Simulation summary

[r²SCAN+rVV10] Tm(10-10) grown on PrSF(001): shortest film–substrate distance = 2.52 Å, potential step due to the interface dipole = -0.950 eV
[r²SCAN+rVV10] Cu(110) grown on CdSnP2(101), lattice match 3: shortest film–substrate distance = 2.27 Å, potential step due to the interface dipole = 0.240 eV
[r²SCAN+rVV10] Ag(111) grown on Ag2BaGeS4(100): shortest film–substrate distance = 2.56 Å, potential step due to the interface dipole = -0.545 eV
[r²SCAN+rVV10] Nb2B3(010) grown on MgF2(100), lattice match 2: shortest film–substrate distance = 2.28 Å, potential step due to the interface dipole = -0.178 eV
[r²SCAN+rVV10] LiZnP(110) grown on Sr2In2O5(100): shortest film–substrate distance = 1.73 Å
[r²SCAN+rVV10] LaCu2(10-11) grown on BAs(110): shortest film–substrate distance = 2.10 Å, potential step due to the interface dipole = -1.79 eV
[r²SCAN+rVV10] Fm-3m Pt(110) on F-43m BAs(110): shortest film–substrate distance = 2.10 Å, potential step due to the interface dipole = 0.538 eV
[r²SCAN+rVV10] TaNi3(010) grown on InGaAs2(100) [zincblende (110)]: shortest film–substrate distance = 2.31 Å, potential step due to the interface dipole = 0.160 eV
[r²SCAN+rVV10] TiN(100) grown on BaAgSb(10-10): shortest film–substrate distance = 2.33 Å, potential step due to the interface dipole = -0.392 eV
[r²SCAN+rVV10] Cu3Al(100) grown on rhombohedral BaTiO3(11-20): shortest film–substrate distance = 1.78 Å, potential step due to the interface dipole = 1.36 eV
[r²SCAN+rVV10] SmRh(110) grown on AlAs(110): shortest film–substrate distance = 2.38 Å, potential step due to the interface dipole = -0.952 eV
[r²SCAN+rVV10] Cu(111) grown on Te3SeO8(001): shortest film–substrate distance = 2.20 Å, potential step due to the interface dipole = 1.09 eV
[r²SCAN+rVV10] TaO2(100) grown on InSbS3(001): shortest film–substrate distance = 2.38 Å, potential step due to the interface dipole = -0.257 eV
[r²SCAN+rVV10] hexagonal C(0001) grown on cubic CdS(111)A, lattice match 2: shortest film–substrate distance = 3.38 Å, potential step due to the interface dipole = -0.453 eV
[r²SCAN+rVV10] Nb2B3(010) grown on cubic CdS(110): shortest film–substrate distance = 2.42 Å, potential step due to the interface dipole = -0.596 eV
[r²SCAN+rVV10] TaS2(0001) grown on SrSiO3(10-1): shortest film–substrate distance = 1.68 Å, potential step due to the interface dipole = 0.955 eV
[r²SCAN+rVV10] I4/mmm Pt2Si(112) on P213 ZrOS(110): shortest film–substrate distance = 1.76 Å, potential step due to the interface dipole = 0.670 eV
[r²SCAN+rVV10] Pd(110) grown on WO3(001), lattice match 2: shortest film–substrate distance = 2.15 Å, potential step due to the interface dipole = -1.54 eV
[r²SCAN+rVV10] Ni3Sn4(001) grown on BAs(110): shortest film–substrate distance = 2.08 Å, potential step due to the interface dipole = -0.641 eV
[r²SCAN+rVV10] Y2BiO2(001) grown on MgAl2O4(100): shortest film–substrate distance = 2.13 Å
[r²SCAN+rVV10] Re(0001) grown on RuSi(100): shortest film–substrate distance = 2.42 Å, potential step due to the interface dipole = 0.309 eV
[r²SCAN+rVV10] Au(100) grown on AgInTe2(001): shortest film–substrate distance = 2.71 Å, potential step due to the interface dipole = -0.296 eV
[r²SCAN+rVV10] CoSi2(111) grown on AlGaAs2(112) [zincblende (110)]: shortest film–substrate distance = 2.35 Å, potential step due to the interface dipole = 0.835 eV
[r²SCAN+rVV10] P6/mmm NdGa2(10-11) on I-42d ZnCN2(100): shortest film–substrate distance = 2.34 Å, potential step due to the interface dipole = 0.842 eV